DFT results

trirutile Ta2ZnO6 / r²SCAN / density: 8.41 g/cm³ / energy above competing phases: 6 meV/atom / cohesive energy: 6.58 eV/atom